DFT results

According to PBEsol, GeS₂ in No. 33 (at the lattice parameters of SiS₂) has a lowest optical phonon frequency at Γ (imaginary shown as negative) of 69.60 1/cm, a mean high-frequency relative permittivity of 6.983 and an isotropically averaged refractive index n(λ → ∞) of 2.643. In the lab, unstrained GeS2 (amorphous) shows a refractive index of 2.2 (at 589 nm). At the PET-MAD-S 1.6 (machine-learned potential) level, NaAgCdGeSe4 in I-4 (+1% uniaxial strain along [100], other dimensions held) shows a lowest optical phonon frequency at Γ (imaginary shown as negative) of 31.66 1/cm. According to PBEsol, TiTaIn₂ in No. 123 has a lowest optical phonon frequency at Γ (imaginary shown as negative) of 89.72 1/cm. According to r2SCAN, MgSc3O in Pm-3m (+1.5% shear strain between [110] and [001]) has a lowest optical phonon frequency at Γ (imaginary shown as negative) of 206.8 1/cm. At the r2SCAN level, MnSi₂ in No. 225 shows a lowest optical phonon frequency at Γ (imaginary shown as negative) of 285.7 1/cm. At the PBEsol level, PtCu2 in C2/m shows a lowest optical phonon frequency at Γ (imaginary shown as negative) of 90.29 1/cm. At the PBEsol level, B2Al2N3As in Cmm2 shows a lowest optical phonon frequency at Γ (imaginary shown as negative) of -296.5 1/cm. According to LDA, RbScTe₂ in No. 194 has a lowest optical phonon frequency at Γ (imaginary shown as negative) of 34.96 1/cm. According to PBEsol, AlB2-type YSi₂ has a lowest optical phonon frequency at Γ (imaginary shown as negative) of 139.9 1/cm. According to r2SCAN, Pb₄CdS₅ in No. 166 has a lowest optical phonon frequency at Γ (imaginary shown as negative) of 31.99 1/cm. According to PET-OMat-S (machine-learned potential), CaZnGa₃ in No. 119 has a lowest optical phonon frequency at Γ (imaginary shown as negative) of 54.45 1/cm. At the HSE06 level, Cs2H2FI3 in Fmm2 shows a lowest optical phonon frequency at Γ (imaginary shown as negative) of -34.61 1/cm. At the r2SCAN level, Pt3Cu2 in P-3m1 shows a lowest optical phonon frequency at Γ (imaginary shown as negative) of 34.76 1/cm. At the PBEsol level, Ta₃Cr in No. 123 (-2% (100) biaxial strain) shows a lowest optical phonon frequency at Γ (imaginary shown as negative) of 98.19 1/cm. According to HSE06, ordered Cd₀.₂₅Hg₀.₅Zn₀.₂₅Te in No. 115 (-1% (110) biaxial strain) has a lowest optical phonon frequency at Γ (imaginary shown as negative) of 25.10 1/cm. According to r2SCAN+D3(BJ), SnHfSSe₃ in No. 156 has a lowest optical phonon frequency at Γ (imaginary shown as negative) of 21.99 1/cm.